DFT results

SevenNet-0 (machine-learned potential) predicts that NiCu6Zn (P4/mmm, no. 123) (under biaxial strain of -1.5% in the (001) plane) has an energy relative to the unstrained cell of 1.942 meV/atom and a mean in-plane stress, positive in tension of -1.806 GPa.

r²SCAN+rVV10 gives Cr2Ir (Fd-3m, no. 227) (under biaxial strain of +1% in the (001) plane) a volume of 12.2 Å³/atom.